Simulation summary

Compound; Symmetry; System; Method; dNN(Ru–O) at q = +6 [Å]; dNN(Ru–O) at q = +5 [Å]; dNN(Ru–O) at q = +4 [Å]; dNN(Ru–O) at q = +3 [Å]; dNN(Ru–O) at q = +2 [Å]; dNN(Ru–O) at q = +1 [Å]
monoclinic tungstic oxide; P2₁/c; ruthenium in an interstitial position; DD-RSH-CAM; 1.84; 1.92; 1.91; 1.95; 2.01; 2.00